Simulation summary

- Al₅P₂As₂Sb in R3m, #160: vdW-DF calculated maximum bandgap in the neighbourhood of the Fermi energy 0.593 eV, calculated energy gap between occupied and unoccupied states 0.593 eV
- Sc₂S₃ (scandium sulfide) in Fddd, #70, (010) slab, film 7.7 angstroms in thickness: DFT (PBEsol) E_vac − E_CBM 4.45 eV
- intermetallic Ti₅MoMn₆ in Immm, #71, (001) slab, film 18.7 angstroms in thickness: DFT (PBEsol) calculated energy band gap 0.00 eV
- Sn₃Ge₄Si₅ in Pm, #6, carbon atom occupying a germanium lattice site (next to 2 Ge and 2 Si), 1 out of 8: r2SCAN meta-GGA density of states N(E) averaged over approximately EF ± 0.4 eV 0.108 states/eV per atom
- CoSnF₆ (cobalt tin fluoride) in R3̄, #148: mTASK maximum atom-resolved spin moment 2.881 μ_B
- Pt₇ZnSi₂ (platinum zinc silicide) in I4/mmm, #139: HSE06 hybrid DFT density of states N(E) averaged over approximately EF ± 0.4 eV 0.300 states/eV per atom
- MnFe2Co3Ni4 in Pmm2: SevenNet-0 (machine-learned potential) ΔHf 0.01 eV/atom
- MnAs₂F₁₂, neutral fluorine vacancy (site 2 of 6) in a sheet, 45-atom host supercell, chemical potentials taken from the elemental phases: DFT (PBEsol) formation energy 3.49 eV
- YScN₂ (yttrium scandium nitride) in I4₁/amd, #141, (001) slab, film 9.3 angstroms in thickness: TASK IP 2.82 eV
- intermetallic Cu₈Sn₃ in C2/m, #12: HSE06 hybrid DFT calculated energy band gap 0.00 eV
- intermetallic MgZrIrCo in F4̄3m, #216, platinum atom occupying a cobalt lattice site, 1 out of 8: PBEsol+DMFT highest long-lived on-site d-electron moment in the paramagnetic (PM) phase 0.502 μ_B, highest instantaneous on-site magnetic moment of the d electrons 1.490 μ_B
- kagome-staircase Ni₃V₂O₈, antimony atom occupying a nickel lattice site (site 1 of 2), 1 out of 6: DFT (PBEsol) cell spin magnetic moment 7.001 μ_B, maximum atom-resolved spin moment 1.308 μ_B
- La2Zn3MnGe4 in P-4m2: r2SCAN meta-GGA lattice parameter a 4.343 Å, c-axis length 10.48 Å
- LaScO₃ (lanthanum scandium oxide) in P6̄m2, #187, neutral oxygen vacancy, 45-atom host supercell, chemical potentials taken from the elemental phases: BEEF-vdW (remark: doubtful: it includes the strain energy of another functional's geometry) formation energy 5.60 eV
- RhAsS in Pca2₁, #29, (010) slab, film 17.3 angstroms in thickness: revTPSS E_vac − E_CBM 4.59 eV
- InSn₂Sb (indium tin antimonide) in I4̄2d, #122, (110) slab, film 4.6 angstroms in thickness: HSE06 hybrid DFT IP 4.45 eV
- LaPt₃B (lanthanum platinum boride) in P4mm, #99, gold atom occupying a platinum lattice site (9-fold site), Au doping level: 16.7%: optB86b-vdW density of states N(E) averaged over approximately EF ± 0.4 eV 0.410 states/eV per atom
- Mg₂Ti₄CN in P3̄m1, #164, (112̄0) slab, film 4.6 angstroms in thickness: PET-MAD-S 1.6 (machine-learned potential) surface energy per unit area 2.15 J m⁻²
- Li₂ThTl₂S₄ (lithium thorium thallium sulfide) in C2/m, #12: HSE06 hybrid DFT calculated maximum bandgap in the neighbourhood of the Fermi energy 2.627 eV, calculated energy gap between occupied and unoccupied states 2.627 eV
- In₂GaP₂As in I4̄m2, #119, silicon atom occupying a gallium lattice site, 1 out of 5: r2SCAN+D3(BJ)-ATM substitution energy E_sub 1.59 eV
- Sr2AlBiO6 in I4/m, (100) surface, 5.6 Å film: DFT (PBEsol) E_vac − E_CBM 4.31 eV
- SbSeCl in R3̄m, #166, 2D sheet, 1 monolayer: PBEsol+D3(BJ) calculated energy band gap 1.23 eV
- In₈PAs₆Sb in Cm, #8, neutral antisite indium on the arsenic sublattice (site 3 of 6), supercell of 32 atoms: HSE06 hybrid DFT calculated energy gap between occupied and unoccupied states 0.000 eV
- intermetallic Y₆Ga₂Al in P6̄2m, #189: MACE-MPA-0 (machine-learned potential) (remark: without LO-TO splitting) maximum zone-center phonon frequency (no LO-TO splitting) 205 cm-1